Relaxed structures from a DFT study of Ti(OiPr)4 adsorbed on bare Ti(0001)

They can include metastable forms and reference structures, such as a clean host or a free molecule. Learned potentials proposed many of the starting structures, and made any amorphous part.

A slab (C12H28O4Ti85, net moment 10.6 μB), relaxed in rev-vdW-DF2 with the first 42 atoms held:
129
Lattice="13.3675 0 0 -6.6838 11.5766 0 0 0 30.8884" pbc="T T F"
Ti 4.456 0 4.982
Ti 7.321 0.551 4.982
Ti 10.185 1.103 4.982
Ti -0.318 1.654 4.982
Ti 2.546 2.205 4.982
Ti 5.41 2.756 4.982
Ti 8.275 3.308 4.982
Ti -2.228 3.859 4.982
Ti 0.637 4.41 4.982
Ti 3.501 4.961 4.982
Ti 6.365 5.513 4.982
Ti 9.23 6.064 4.982
Ti -1.273 6.615 4.982
Ti 1.591 7.166 4.982
Ti 4.456 7.718 4.982
Ti 7.321 8.269 4.982
Ti -3.183 8.82 4.982
Ti -0.318 9.371 4.982
Ti 2.546 9.923 4.982
Ti 5.411 10.474 4.982
Ti -5.093 11.025 4.982
Ti 8.912 0 7.287
Ti 11.777 0.551 7.287
Ti 1.273 1.103 7.287
Ti 4.137 1.654 7.287
Ti 7.002 2.205 7.287
Ti 9.866 2.756 7.287
Ti -0.637 3.308 7.287
Ti 2.228 3.859 7.287
Ti 5.093 4.41 7.287
Ti 7.957 4.961 7.287
Ti -2.546 5.513 7.287
Ti 0.318 6.064 7.287
Ti 3.183 6.615 7.287
Ti 6.047 7.166 7.287
Ti -4.456 7.718 7.287
Ti -1.591 8.269 7.287
Ti 1.273 8.82 7.287
Ti 4.137 9.371 7.287
Ti 7.002 9.923 7.287
Ti -3.501 10.474 7.287
Ti -0.637 11.025 7.287
Ti 10.265 1.165 9.618
Ti -0.231 1.603 9.637
Ti 3.441 4.946 9.642
Ti 9.21 6.112 9.633
Ti 1.471 7.228 9.642
Ti 4.473 7.672 9.605
Ti 2.62 9.813 9.641
Ti 7.244 0.61 9.655
Ti 2.516 2.211 9.665
Ti 5.432 2.794 9.711
Ti 11.071 3.823 9.691
Ti 0.594 4.463 9.716
Ti 6.356 5.479 9.661
Ti -1.294 6.563 9.665
Ti 7.372 8.296 9.672
Ti -3.212 8.844 9.658
Ti -0.213 9.531 9.744
Ti 5.418 10.453 9.658
Ti -5.008 11.094 9.703
Ti -2.134 11.508 9.722
Ti 8.314 3.27 9.788
Ti 3.105 6.672 11.736
Ti -1.559 8.276 11.735
Ti 2.26 11.55 11.676
Ti 11.76 0.544 11.801
Ti 4.091 1.613 11.803
Ti -0.751 3.187 11.838
Ti 2.185 3.827 11.829
Ti 5.021 4.492 11.826
Ti 6.074 7.232 11.754
Ti 4.246 9.274 11.811
Ti 7.057 9.965 11.819
Ti 1.268 1.113 11.927
Ti 7.953 5.021 11.851
Ti -2.628 5.42 11.854
Ti 0.325 6.165 11.855
Ti -4.402 7.689 11.872
Ti -3.417 10.464 11.873
Ti 6.946 2.229 12.034
Ti 1.302 8.866 11.97
Ti 9.875 2.647 12.212
Ti -0.532 11.156 12.15
H 10.093 0.634 13.015
O 6.582 4.006 13.117
O 1.172 10.59 13.445
C -2.018 3.978 13.661
H -0.931 3.772 13.886
H -2.089 5.091 13.867
H 1.579 8.537 13.942
Ti 8.26 1.022 14.139
O 9.392 2.632 14.165
H 5.555 5.436 14.201
C 6.138 4.516 14.44
H 4.321 3.328 14.52
C 1.398 9.536 14.468
H 3.531 9.949 14.591
H 7.998 5.601 14.713
H -0.722 9.168 14.669
C 10.529 3.281 14.783
H 11.837 1.557 14.924
C 5.234 3.507 15.114
H 5.756 2.55 15.242
C 7.343 4.909 15.272
C 0.153 9.352 15.312
C 2.667 9.797 15.258
H 10.107 4.047 15.461
C 11.34 2.28 15.591
H 7.915 4.017 15.556
O 7.558 0.976 15.836
H 2.882 8.922 15.891
H -0.03 10.239 15.927
H 2.558 10.679 15.908
H 0.283 8.476 15.966
H 4.929 3.894 16.1
H -1.253 2.804 16.171
H 7.004 5.427 16.182
H 10.69 1.732 16.291
H 5.264 0.053 16.776
C 7.254 0.84 17.213
H 5.277 1.753 17.294
C 5.745 0.772 17.453
H 1.017 11.458 17.555
H 7.476 2.941 17.697
H 8.985 2 17.84
C 7.899 1.974 18.006
H 5.545 0.461 18.489
H 7.716 1.842 19.083

A slab (C12H28O4Ti85, net moment 0.7 μB), relaxed in vdW-DF2 with the first 42 atoms held:
129
Lattice="13.6305 0 0 -6.8152 11.8044 0 0 0 31.496" pbc="T T F"
Ti 4.544 0 5.08
Ti 7.465 0.562 5.08
Ti 10.386 1.125 5.08
Ti -0.324 1.687 5.08
Ti 2.596 2.248 5.08
Ti 5.517 2.81 5.08
Ti 8.438 3.373 5.08
Ti -2.272 3.935 5.08
Ti 0.649 4.497 5.08
Ti 3.57 5.059 5.08
Ti 6.49 5.622 5.08
Ti 9.411 6.183 5.08
Ti -1.298 6.745 5.08
Ti 1.623 7.307 5.08
Ti 4.544 7.87 5.08
Ti 7.465 8.432 5.08
Ti -3.245 8.994 5.08
Ti -0.324 9.556 5.08
Ti 2.596 10.118 5.08
Ti 5.517 10.68 5.08
Ti -5.193 11.242 5.08
Ti 9.087 0 7.43
Ti 12.008 0.562 7.43
Ti 1.298 1.125 7.43
Ti 4.218 1.687 7.43
Ti 7.139 2.248 7.43
Ti 10.06 2.81 7.43
Ti -0.649 3.373 7.43
Ti 2.272 3.935 7.43
Ti 5.193 4.497 7.43
Ti 8.114 5.059 7.43
Ti -2.596 5.622 7.43
Ti 0.324 6.183 7.43
Ti 3.245 6.745 7.43
Ti 6.166 7.307 7.43
Ti -4.544 7.87 7.43
Ti -1.623 8.432 7.43
Ti 1.298 8.994 7.43
Ti 4.218 9.556 7.43
Ti 7.139 10.118 7.43
Ti -3.57 10.68 7.43
Ti -0.649 11.242 7.43
Ti -0.254 1.669 9.814
Ti 3.494 5.056 9.807
Ti 6.474 5.602 9.842
Ti 9.446 6.227 9.823
Ti 1.55 7.299 9.773
Ti 4.501 7.832 9.816
Ti -3.271 9.028 9.834
Ti 7.427 0.616 9.874
Ti 10.409 1.164 9.858
Ti 2.611 2.242 9.852
Ti 5.533 2.832 9.903
Ti 11.305 3.876 9.907
Ti 0.581 4.492 9.89
Ti -1.312 6.696 9.881
Ti 7.528 8.429 9.852
Ti 2.629 10.068 9.864
Ti 5.54 10.622 9.855
Ti -5.133 11.292 9.883
Ti -2.188 11.77 9.898
Ti 8.475 3.364 9.953
Ti -0.267 9.7 9.982
Ti 12.022 0.541 12.001
Ti 2.224 3.897 12.041
Ti 5.091 4.58 12.024
Ti 0.344 6.229 12.047
Ti 3.186 6.765 11.997
Ti 6.164 7.412 11.979
Ti -1.657 8.401 12.005
Ti 7.216 10.124 12.047
Ti 2.297 11.741 12.015
Ti 1.29 1.148 12.111
Ti 4.187 1.652 12.072
Ti -0.763 3.244 12.12
Ti 8.119 5.159 12.051
Ti -2.685 5.495 12.139
Ti -4.477 7.84 12.095
Ti 1.328 8.861 12.072
Ti 4.297 9.53 12.073
Ti -3.487 10.674 12.083
Ti 7.085 2.362 12.273
Ti -0.574 11.397 12.344
Ti 10.035 2.692 12.479
H 3.912 11.235 13.071
O 6.672 4.275 13.382
O 1.059 11.028 13.872
C -2.05 3.975 14.072
H -0.964 3.837 14.263
H -2.212 5.046 14.319
H 1.335 8.975 14.307
O 9.805 2.31 14.444
Ti 8.173 1.167 14.518
H 6.057 5.857 14.584
C 6.398 4.831 14.769
H 4.341 4.126 14.878
C 1.187 9.911 14.882
H -0.961 9.611 14.996
C 10.816 3.136 15.144
H 8.463 5.441 15.058
H 3.327 10.216 15.156
H 12.281 1.541 15.334
C 5.276 4.04 15.438
H 5.539 2.985 15.519
C 7.685 4.885 15.588
C -0.115 9.769 15.67
H 10.254 3.799 15.808
H 8.045 3.884 15.819
C 2.426 10.1 15.761
C 11.707 2.212 15.979
O 7.437 1.327 16.216
H -0.045 8.901 16.332
H -0.307 10.658 16.271
H 5.104 4.441 16.442
H 2.552 9.216 16.392
H 2.322 10.972 16.413
H 7.483 5.405 16.53
H -1.223 2.807 16.571
H 11.099 1.61 16.66
H 5.124 0.532 17.267
C 7.176 1.171 17.624
H 5.275 2.232 17.733
H 7.543 0.174 17.91
C 5.666 1.229 17.909
H 9.03 2.163 18.184
H 7.612 3.228 18.189
C 7.966 2.221 18.423
H 5.472 0.962 18.952
H 7.843 2.053 19.496

A slab (Ti84, net moment 14.7 μB), relaxed in rev-vdW-DF2 with the first 42 atoms held:
84
Lattice="13.3675 0 0 -6.6838 11.5766 0 0 0 30.8884" pbc="T T F"
Ti 4.456 0 4.982
Ti 7.321 0.551 4.982
Ti 10.185 1.103 4.982
Ti -0.318 1.654 4.982
Ti 2.546 2.205 4.982
Ti 5.41 2.756 4.982
Ti 8.275 3.308 4.982
Ti -2.228 3.859 4.982
Ti 0.637 4.41 4.982
Ti 3.501 4.961 4.982
Ti 6.365 5.513 4.982
Ti 9.23 6.064 4.982
Ti -1.273 6.615 4.982
Ti 1.591 7.166 4.982
Ti 4.456 7.718 4.982
Ti 7.321 8.269 4.982
Ti -3.183 8.82 4.982
Ti -0.318 9.371 4.982
Ti 2.546 9.923 4.982
Ti 5.411 10.474 4.982
Ti -5.093 11.025 4.982
Ti 8.912 0 7.287
Ti 11.777 0.551 7.287
Ti 1.273 1.103 7.287
Ti 4.137 1.654 7.287
Ti 7.002 2.205 7.287
Ti 9.866 2.756 7.287
Ti -0.637 3.308 7.287
Ti 2.228 3.859 7.287
Ti 5.093 4.41 7.287
Ti 7.957 4.961 7.287
Ti -2.546 5.513 7.287
Ti 0.318 6.064 7.287
Ti 3.183 6.615 7.287
Ti 6.047 7.166 7.287
Ti -4.456 7.718 7.287
Ti -1.591 8.269 7.287
Ti 1.273 8.82 7.287
Ti 4.137 9.371 7.287
Ti 7.002 9.923 7.287
Ti -3.501 10.474 7.287
Ti -0.637 11.025 7.287
Ti 4.471 0.012 9.681
Ti 7.323 0.532 9.679
Ti 10.167 1.109 9.679
Ti -0.304 1.664 9.681
Ti 2.55 2.185 9.68
Ti 5.392 2.764 9.679
Ti 8.291 3.32 9.68
Ti 11.143 3.84 9.679
Ti 0.619 4.418 9.679
Ti 3.52 4.973 9.68
Ti 6.369 5.492 9.679
Ti 9.212 6.072 9.68
Ti -1.256 6.625 9.68
Ti 1.593 7.145 9.68
Ti 4.438 7.727 9.679
Ti 7.337 8.282 9.681
Ti -3.18 8.799 9.678
Ti -0.334 9.379 9.68
Ti 2.561 9.934 9.68
Ti 5.413 10.455 9.68
Ti -5.111 11.032 9.678
Ti 8.912 0.001 11.848
Ti 11.775 0.551 11.811
Ti 4.139 1.655 11.849
Ti 7.003 2.205 11.809
Ti -0.635 3.309 11.848
Ti 2.23 3.86 11.809
Ti 7.958 4.963 11.85
Ti -2.545 5.512 11.81
Ti 3.185 6.615 11.848
Ti 6.047 7.167 11.808
Ti -1.591 8.269 11.847
Ti 1.275 8.818 11.81
Ti 7.003 9.924 11.85
Ti -3.501 10.473 11.808
Ti 1.275 1.101 11.851
Ti 9.869 2.756 11.85
Ti 5.096 4.41 11.853
Ti 0.321 6.063 11.854
Ti -4.454 7.719 11.853
Ti 4.138 9.372 11.853
Ti -0.635 11.025 11.852
